DFT results

diffusion of the substitutional Ge–V_Al complex along the [1-10]-axis Σ3 (112) symmetric tilt grain boundary of IrAl (CsCl type) | RPBE (remark: not checked against measurements) | migration barrier (along [1-10]) 2.22 eV | migration barrier (along [11-1]) 2.73 eV | migration barrier in the easiest direction minus the bulk's -0.09 eV | migration barrier in the easiest direction minus the bulk's, plus the segregation energy -0.34 eV
Pd2Si [P-62m], Sb migration by the vacancy mechanism, on Pd's site, paired with a vacancy of Pd | PBEsol on r2SCAN geometries (remark: not checked against measurements; the whole cell distorts, so it may depend on the cell's size; an upper bound; activation energies built on it missed their lab check) | migration barrier (within the (001) plane) 1.39 eV | upper bound on the migration barrier (in all three dimensions) 2.51 eV | top of the highest hop in which the guest moves (above the lowest guest-vacancy pair) 1.25 eV
NbN [P-6m2], Pt migration by the vacancy mechanism, on N's site, paired with a vacancy of N | r2SCAN (remark: not checked against measurements; activation energies built on it missed their lab check) | migration barrier (within the (001) plane) 3.77 eV | upper bound on the migration barrier (in all three dimensions) 4.25 eV | top of the highest hop in which the guest moves (above the lowest guest-vacancy pair) 1.11 eV
ScAl [Pm-3m], vacancy-assisted lithium migration, substitutional on the Al site, paired with V_Al | r2SCAN (remark: not checked against measurements; the whole cell distorts, so it may depend on the cell's size; an upper bound; activation energies built on it missed their lab check) | migration barrier (in all three dimensions) 2.90 eV | top of the highest hop in which the guest moves (above the lowest guest-vacancy pair) 1.91 eV
NbC (niobium carbide) [Fm-3m], vacancy-assisted nickel migration, substitutional on the C site, paired with V_C | r2SCAN (remark: not checked against measurements; activation energies built on it missed their lab check) | migration barrier (in all three dimensions) 2.53 eV | top of the highest hop in which the guest moves (above the lowest guest-vacancy pair) 1.71 eV
diffusion of the O interstitial or interstitialcy along the (10-12) twin boundary in WC-type TaN | PBEsol (remark: not checked against measurements) | migration barrier (along [1-210]) 1.39 eV | migration barrier (along [10-1-1]) 3.98 eV | migration barrier in the easiest direction minus the bulk's -2.20 eV | migration barrier in the easiest direction minus the bulk's, plus the segregation energy -5.58 eV
Ta2C [P-3m1], Au migration by the interstitial mechanism | RPBE on r2SCAN geometries (remark: not checked against measurements) | migration barrier (within the (001) plane) 3.41 eV | upper bound on the migration barrier (in all three dimensions) 4.49 eV | solution energy at the highest saddle (against bulk Au) 10.15 eV
Ti3SiC2 (titanium silicon carbide) [P63/mmc], vacancy-assisted gallium migration, substitutional on the Si site, paired with V_Si | RPBE on r2SCAN geometries (remark: not checked against measurements; activation energies built on it missed their lab check) | migration barrier (within the (001) plane) 0.86 eV | top of the highest hop in which the guest moves (above the lowest guest-vacancy pair) 0.86 eV
NiSi (nickel monosilicide) [Pnma], beryllium interstitial migration, lattice parameters b < a < c | optB86b-vdW on r2SCAN geometries (remark: not checked against measurements) | migration barrier (along [010]) 1.59 eV | migration barrier (within the (100) plane) 1.78 eV | migration barrier (in all three dimensions) 1.78 eV | solution energy at the highest saddle (against bulk Be) 2.62 eV
zircon-type ZrSiO4, indium interstitial migration, path: the lowest for long-range travel along one line, charge +1 | HSE06 (remark: not checked against measurements) | migration barrier 0.20 eV | migration volume (positive if pressure raises the barrier) 0.4 Å³ | slope of the migration barrier with tensile biaxial strain in the (001) plane -5 meV/% | slope of the migration barrier with tensile strain under uniaxial stress along [100] -2 meV/%
NbB2 (niobium diboride) [P6/mmm], iridium interstitial migration | RPBE on r2SCAN geometries (remark: not checked against measurements) | migration barrier (within the (001) plane) 4.20 eV | upper bound on the migration barrier (in all three dimensions) 4.44 eV | solution energy at the highest saddle (against bulk Ir) 10.40 eV | energy of the true interstitial above the lowest form, where it takes a host atom's site 4.07 eV | migration barrier as a true interstitial, never resting on a host atom's site 0.19 eV
Ni2Al3 [P-3m1], vacancy-assisted niobium migration, substitutional on the Ni site, paired with V_Ni | RPBE on r2SCAN geometries (remark: not checked against measurements; an upper bound; activation energies built on it missed their lab check) | migration barrier (within the (001) plane) 2.11 eV | upper bound on the migration barrier (in all three dimensions) 2.55 eV | top of the highest hop in which the guest moves (above the lowest guest-vacancy pair) 1.95 eV
wurtzite ZnO [P63mc], Pd migration by the interstitial mechanism, path: the lowest for long-range travel within one plane, charge +1 | PBEsol (remark: not checked against measurements) | migration barrier 0.55 eV
TaB2 (tantalum diboride) [P6/mmm], niobium interstitial migration | optB86b-vdW on r2SCAN geometries (remark: not checked against measurements) | migration barrier (within the (001) plane) 1.18 eV | upper bound on the migration barrier (in all three dimensions) 2.27 eV | solution energy at the highest saddle (against bulk Nb) 11.97 eV | energy of the true interstitial above the lowest form, where it takes a host atom's site 0.10 eV | migration barrier as a true interstitial, never resting on a host atom's site 2.17 eV
diffusion of the pair of substitutional P and a vacancy on Al sites in bulk L12 Al3Sc | r2SCAN (remark: not checked against measurements) | migration barrier 1.29 eV
MoN (molybdenum mononitride) [Pnma], germanium interstitial migration, b < c < a | RPBE on r2SCAN geometries (remark: not checked against measurements; the perfect host can distort, which makes this less sure) | migration barrier (along [010]) 2.95 eV | migration barrier (within the (100) plane) 3.01 eV | upper bound on the migration barrier (in all three dimensions) 3.39 eV | solution energy at the highest saddle (against bulk Ge) 9.61 eV | energy of the true interstitial above the lowest form, where it takes a host atom's site 2.00 eV | migration barrier as a true interstitial, never resting on a host atom's site 2.97 eV